Q: What does r2SCAN give for monoclinic In2Au3Pd (No. 12)?
A: The electrons per atom (filled shells, In 5p) is 2.1 and the band centre from the Fermi level (filled shells, In 5p) is -3.91 eV.

Task: estimate the r²SCAN+rVV10 result for RbKTe2 (P-62m).
Answer: electrons per atom (filled shells, Rb 4p) 6.0, band centre from the valence band top (filled shells, Rb 4p) -11.02 eV, electrons per atom (filled shells, K 3p) 6.0, band centre from the valence band top (filled shells, K 3p) -14.12 eV, electrons per atom (filled shells, Te 5s) 1.8 and band centre from the valence band top (filled shells, Te 5s) -10.18 eV

Q: What does r2SCAN give for Sr4Pd4Si3 (C2/c)?
A: The electrons per atom (filled shells, Pd 4d) is 9.4, the band centre from the Fermi level (filled shells, Pd 4d) is -3.50 eV, the electrons per atom (filled shells, Si 3p) is 3.4 and the band centre from the Fermi level (filled shells, Si 3p) is -2.60 eV.

Task: estimate the r2SCAN result for rhombohedral CaTiB2O6 (No. 148).
Answer: electrons per atom (filled shells, Ti 3d) 1.9, band centre from the valence band top (filled shells, Ti 3d) -3.39 eV, electrons per atom (filled shells, B 2p) 1.0, band centre from the valence band top (filled shells, B 2p) -4.32 eV, electrons per atom (filled shells, O 2p) 5.0 and band centre from the valence band top (filled shells, O 2p) -2.57 eV

Task: estimate the r2SCAN result for CrB-type zirconium monosilicide.
Answer: electrons per atom (filled shells, Zr 4d) 3.3, band centre from the Fermi level (filled shells, Zr 4d) -2.43 eV, electrons per atom (filled shells, Si 3p) 2.9 and band centre from the Fermi level (filled shells, Si 3p) -3.90 eV

Q: What does r2SCAN give for ScHf2Rh2 (Cmcm)?
A: The electrons per atom (filled shells, Sc 3d) is 1.7, the band centre from the Fermi level (filled shells, Sc 3d) is -2.37 eV, the electrons per atom (filled shells, Hf 5d) is 3.0, the band centre from the Fermi level (filled shells, Hf 5d) is -2.63 eV, the electrons per atom (filled shells, Rh 4d) is 8.3 and the band centre from the Fermi level (filled shells, Rh 4d) is -3.27 eV.

Q: What does r²SCAN+rVV10 give for orthorhombic Cd5Rb2As4 (No. 63)?
A: The electrons per atom (filled shells, As 4p) is 4.6 and the band centre from the valence band top (filled shells, As 4p) is -2.20 eV.

Task: estimate the r2SCAN result for monoclinic KCaN3H6 (No. 14).
Answer: electrons per atom (filled shells, K 3p) 6.0, band centre from the valence band top (filled shells, K 3p) -13.33 eV, electrons per atom (filled shells, N 2p) 4.5, band centre from the valence band top (filled shells, N 2p) -2.74 eV, electrons per atom (filled shells, H 1s) 0.4 and band centre from the valence band top (filled shells, H 1s) -5.85 eV

Task: estimate the r2SCAN result for trigonal Hg2NaRb3H8 (No. 164).
Answer: electrons per atom (filled shells, Rb 4p) 6.0, band centre from the valence band top (filled shells, Rb 4p) -10.16 eV, electrons per atom (filled shells, Hg 5d) 9.9, band centre from the valence band top (filled shells, Hg 5d) -5.73 eV, electrons per atom (filled shells, H 1s) 1.5 and band centre from the valence band top (filled shells, H 1s) -1.69 eV

Q: What does r²SCAN+rVV10 give for rhombohedral SbAsP2 (No. 160)?
A: The electrons per atom (filled shells, As 4p) is 3.2, the band centre from the Fermi level (filled shells, As 4p) is -4.24 eV, the electrons per atom (filled shells, P 3p) is 3.3 and the band centre from the Fermi level (filled shells, P 3p) is -4.84 eV.

Task: estimate the r2SCAN result for monoclinic Zn10AuAg4 (No. 12).
Answer: electrons per atom (filled shells, Ag 4d) 9.9, band centre from the Fermi level (filled shells, Ag 4d) -5.34 eV, electrons per atom (filled shells, Au 5d) 9.8, band centre from the Fermi level (filled shells, Au 5d) -5.06 eV, electrons per atom (filled shells, Zn 3d) 10 and band centre from the Fermi level (filled shells, Zn 3d) -7.63 eV

Q: What does r2SCAN give for monoclinic OsSr2NaO6 (No. 14)?
A: The electrons per atom (filled shells, Os 5d) is 4.8, the band centre from the Fermi level (filled shells, Os 5d) is -6.54 eV, the electrons per atom (filled shells, O 2p) is 5.0 and the band centre from the Fermi level (filled shells, O 2p) is -3.50 eV.